## ordered Hg0.5Zn0.5S in Pmn2_1, sulfur-on-mercury antisite (S_Hg)
r2SCAN with HSE06 band edges results
remark: further charges may be stable
E_ZPL (electron capture, initial charge +1): 0.92 eV
lattice relaxation energy for electron capture by the +1 charge state: 0.49 eV
⟨ħω⟩ (e⁻ capture, initial q = +1): 23 meV
lower limit of the Huang-Rhys parameter for electron capture at q = +1: 21.3
classical barrier height Eb for radiationless electron capture at defect charge +1: 0.09 eV
photoluminescence peak energy for radiative recombination of a conduction-band electron with the defect in charge state +1: 0.43 eV

## PbSb2O6-type calcium metaantimonate, (10-11) surface plane, terminated by O over O and Sb
r2SCAN meta-GGA results
filled surface-state level above Ev: 0.75 eV
azimuthally averaged tensile surface stress: 1.0 N/m